First-principles data

Zr<sub>2</sub>Si (P-62m, hexagonal), (10-10) surface, thickness t = 19.0 Å | r²SCAN+SOC (remark: doubtful: it includes the strain energy of another functional's geometry) | surface energy γ 2.03 J/m2